Calculated properties

Calculations on the point defect N_O in brownmillerite-type Ca2Al2O5 (Wyckoff position 8c at (0.14, 0.06, 0.48), growth conditions giving the defect its lowest formation energy) with r2SCAN with HSE06 band edges (remark: further charges may be stable) yield a defect formation enthalpy with the Fermi energy at midgap of 1.60 eV.

With r2SCAN with HSE06 band edges, we obtain for the point defect H_i in Ca3WO6 (space group R-3, no. 148) (at the chemical potential limit most favorable to the defect) a defect formation enthalpy with the Fermi energy at midgap of 0.22 eV.

With r2SCAN with HSE06 band edges, we obtain for the point defect Vac_Se in BaPdSc2Se4 (space group Cmcm, no. 63) (Wyckoff position 4c at (0, 0.45, 0.25), growth conditions giving the defect its lowest formation energy) a defect formation enthalpy with the Fermi energy at midgap of 0.78 eV.

With r2SCAN+rVV10 with HSE06 band edges, we obtain for the point defect F_Te in YAgTe2 (space group P-421m, no. 113) (at the chemical potential limit most favorable to the defect) (remark: further charges may be stable) a defect formation enthalpy with the Fermi energy at midgap of 2.22 eV.

Calculations on S on P's site in MoFe2P12 (space group Pbcn) (site 8d at 0.2 0.03 0.5, in the growth that favours it most) with r2SCAN with HSE06 band edges (remark: further charges may be stable) yield a defect formation enthalpy with the Fermi energy at midgap of 0.59 eV.

Calculations on S vacancy in Ag2BeSiS4 (space group I-4) (in the growth that favours it most) with r2SCAN with HSE06 band edges (remark: further charges may be stable) yield a defect formation enthalpy with the Fermi energy at midgap of 1.95 eV.

Calculations on the point defect S_i in kiddcreekite (Cu6SnWS8) (at the chemical potential limit most favorable to the defect) with r2SCAN with HSE06 band edges (remark: further charges may be stable) yield a defect formation enthalpy with the Fermi energy at midgap of 1.92 eV.

With r2SCAN with HSE06 band edges, we obtain for Ho on Sr's site in SrZr(PO4)2 (space group P-1) (in the growth that favours it most) (remark: further charges may be stable) a defect formation enthalpy with the Fermi energy at midgap of 0.72 eV.